Task: estimate the r²SCANh result for Ti16Zn16O47S (P1).
Answer: calculated band gap 3.38 eV

Q: What does r²SCAN+rVV10, harmonic give for BiIn2Ba (Cmcm)?
A: The lowest optical phonon at Γ (negative if imaginary) by r2SCAN is -8 cm⁻¹, the highest phonon at Γ without the LO shift by r2SCAN is 144 cm⁻¹, the lowest phonon among the waves that double the cell (negative if imaginary) by r2SCAN is -13 cm⁻¹, the most imaginary phonon (negative, or 0 if there is none) by r2SCAN is -13 cm⁻¹ and the top of the phonon spectrum by r2SCAN is 145 cm⁻¹.

Q: What does r²SCAN+U give for Mn3Sr4O10 (Cmce)?
A: The formation energy is -2.63 eV/atom.

Task: estimate the DFT (PBEsol) result for CuIr16Hf15La8 (P-4m2).
Answer: bulk modulus 139 GPa

Q: What does r2SCAN meta-GGA give for the Ti5PtBa6O18 (01-11) surface (P3m1) (remark: may be polar)?
A: The surface energy is 1.19 J/m2.

Q: What does r²SCAN+rVV10 give for Eu2CdTl (Fm-3m)?
A: The elongation of the equilibrium shape is 1, the flatness of the equilibrium shape is 1, the mean surface energy of the equilibrium shape is 0.853 J/m², the formation energy of a 5 nm particle is -0.290 eV per atom and the sphericity of the equilibrium shape is 0.95.

Task: estimate the HSE06 hybrid DFT result for ScSbS3 (P21/m).
Answer: calculated least direct gap 1.81 eV, calculated band gap with spin-orbit coupling 1.44 eV, density 3.46 g/cm³ and energy above competing phases 42 meV/atom

Task: estimate the r2SCAN meta-GGA result for AlGa2AsTe3 (Cm).
Answer: shear modulus 25 GPa and Young's modulus 62 GPa

Q: What does r2SCAN meta-GGA give for KNbS2 (P63/mmc)?
A: The bulk modulus is 78 GPa.

Q: What does r2SCAN meta-GGA give for PbTl2Rb2O6 (C2/m)?
A: The magnetic moment is 0.00 μB/atom.

Task: estimate the r2SCAN meta-GGA result for Cu8OsB8C31N32 (P1).
Answer: magnetic moment 0.00 μB/atom

Task: estimate the r²SCAN+rVV10 result for the (0001) surface of tetradymite-type Bi2Te2Se (R-3m).
Answer: surface energy 0.15 J/m2